DFT results

formula; symmetry; functional; energy of formation [eV/atom]
rhombohedral sodium promethium hafnium sulfide (Na3Pm3HfS8); R-3m, no. 166; r2SCAN+rVV10; -2.0
tetragonal intermetallic BaMg8Al4; I4/mmm, no. 139; DFT (r2SCAN); -0.1
cubic intermetallic RhZn6; Fm-3m, no. 225; DFT (r2SCAN); -0.2
tetragonal CaLi2SiSe4; I-42m, no. 121; DFT (r2SCAN); -1.3
monoclinic NpH3F9; Cc, no. 9; r2SCAN+rVV10; -2.5
Zr2Fe3Ga; P63/mmc; DFT (r2SCAN); -0.3
tetragonal hafnium vanadium antimonide (Hf10VSb5); I422, no. 97; DFT (r2SCAN); -0.5
Sc4Pt; I4/m; DFT (r2SCAN); -0.6
tetragonal intermetallic La2MgZn; P4/mmm, no. 123; DFT (r2SCAN); -0.2
monoclinic lithium copper zirconium sulfide (Li3CuZr2S6); C2/m, no. 12; DFT (r2SCAN); -1.5
monoclinic silver copper bromide (Ag3CuBr6); P21/c, no. 14; r2SCAN+rVV10; -0.4
tetragonal barium gold selenide (BaAu2Se2); I41/amd, no. 141; r2SCAN+rVV10; -1.0
Sr4Rh; Fdd2; DFT (r2SCAN); -0.2
hexagonal Sr3Ba3Sb2N2; P63/mmc, no. 194; r2SCAN+rVV10; -1.1
monoclinic cesium samarium thulium selenide (Cs3Sm2TmSe6); C2/m, no. 12; r2SCAN+rVV10; -2.0
cubic intermetallic Co16Ni13; I-43m, no. 217; DFT (r2SCAN); 0.1